Calculated properties

Task: estimate the harmonic transition-state theory on RPBE//rev-vdW-DF2 result for adsorbed AlH(CH₃)₂ → adsorbed Al(CH₃)₂ + adsorbed H on η2-CuAl(001) with Al/Cu termination, lattice axes labelled so that b < c < a.
Answer: log10 kf(200 °C) in s⁻¹ 5.8, log10 kf(300 °C) in s⁻¹ 7.2, log10 kf(400 °C) in s⁻¹ 8.1, base-10 logarithm of the per-site reverse rate constant in s⁻¹ at 300 °C and unit coverages 9.0 and log10 of the reactive uptake coefficient per gas-surface collision at T = 300 °C -2.6

Q: What does harmonic transition-state theory on optB88-vdW//rev-vdW-DF2 give for Rh(cyclo-C(CH₂)CHCHCHCH)* → Rh* + cyclo-C(CH₂)CHCHCHCH* on Rh(111) (remark: the same calculation in rev-vdW-DF2 missed its lab check on barriers; an adsorbate's ring lies on the surface, and has nearly left its metal; the saddle has no imaginary mode on a rigid slab)?
A: The log10 kf(200 °C) in s⁻¹ is 8.9, the log10 kf(300 °C) in s⁻¹ is 9.6 and the log10 kf(400 °C) in s⁻¹ is 10.1.

Task: estimate the harmonic transition-state theory on rev-vdW-DF2 result for the reaction AlH3(N(CH3)3)* → AlH2(N(CH3)3)* + H* on Ru(0001) precovered with 2.5 acac per nm² (1.59 nm² cell, acac: acetylacetonate) (remark: this method missed its lab check on clean surfaces' barriers; may be too fast, as any rise to the separated fragments isn't counted).
Answer: log10 kf(200 °C) in s⁻¹ 10.8, log10 kf(300 °C) in s⁻¹ 11.3, log10 kf(400 °C) in s⁻¹ 11.7 and log10 of the reactive sticking coefficient at 300 °C, neglecting site blocking by the layer 0.0

Task: estimate the harmonic transition-state theory on rev-vdW-DF2 result for BOC(CF₃)(CHC(CF₃)(O))* → hfac* + B* on the Ir(100) surface (hfac: hexafluoroacetylacetonate) (remark: this method missed its lab check on barriers).
Answer: log10 kf(200 °C) in s⁻¹ 1.4, log10 kf(300 °C) in s⁻¹ 3.4, log10 kf(400 °C) in s⁻¹ 4.8 and base-10 logarithm of the per-site reverse rate constant in s⁻¹ at 300 °C and unit coverages 3.2